crystal; symmetry; system; method; result
Cs2NaHoCl6; Fm-3m; -; r²SCAN+rVV10; "average phonon frequency of the Cs atoms 48 1/cm; average phonon frequency of the Na atoms 180 1/cm; average phonon frequency of the Ho atoms 115 1/cm; average phonon frequency of the Cl atoms 141 1/cm"
monoclinic NaYO2; C2/c, #15; for T = 600 K; DFT-r2SCAN; "ω at 50% κph accumulation (100 nm grains) 79 1/cm; ω at 90% κph accumulation (100 nm grains) 263 1/cm"
orthorhombic Sm(OH)2Cl; Pnma, #62; conduction electrons; DFT-HSE06; "Seebeck coefficient (1e+18 cm⁻³ doping, 600 K) -579 uV/K; Seebeck coefficient (1e+19 cm⁻³ doping, 600 K) -382 uV/K; Seebeck coefficient (1e+20 cm⁻³ doping, 600 K) -196 uV/K; Seebeck coefficient (1e+21 cm⁻³ doping, 600 K) -64 uV/K"
Ti2Cu; I4/mmm; -; DFT-r2SCAN; "Ti root mean square displacement (1D RMSD) at 298 K 0.072 Å; Cu root mean square displacement (1D RMSD) at 298 K 0.100 Å"
MgSO4; Cmcm; -; DFT-r2SCAN; "vibrational free energy at 50 K 98 meV/atom; vibrational free energy at 100 K 97 meV/atom; vibrational free energy at 200 K 91 meV/atom; vibrational free energy at 298 K 79 meV/atom; vibrational free energy at 600 K 11 meV/atom; vibrational free energy at 1000 K -128 meV/atom"
trigonal BaRu2O6; P-31m, #162; for T = 600 K; DFT-r2SCAN; "ω at 50% κph accumulation (100 nm grains) 81 1/cm; ω at 90% κph accumulation (100 nm grains) 289 1/cm"
rhombohedral K4CdAs2; R-3m, #166; hole carriers; HSE06 with spin–orbit coupling; "Seebeck coefficient (1e+18 cm⁻³ doping, 600 K) 785 uV/K; Seebeck coefficient (1e+19 cm⁻³ doping, 600 K) 586 uV/K; Seebeck coefficient (1e+20 cm⁻³ doping, 600 K) 388 uV/K; Seebeck coefficient (1e+21 cm⁻³ doping, 600 K) 187 uV/K"
RbCaSb; P4/nmm; at 600 K; r²SCAN+rVV10; "lattice thermal conductivity κL 0.79 W/mK; lattice thermal conductivity κl in the absence of isotopic disorder 0.80 W/mK; polycrystalline lattice thermal conductivity (100 nm grain size) 0.67 W/mK; lattice thermal diffusivity αL 0.77 mm²/s; ρc_v 1.02 MJ/(m³ K); heat-capacity-weighted relative anharmonic linewidth (% of phonon frequency) 6.3"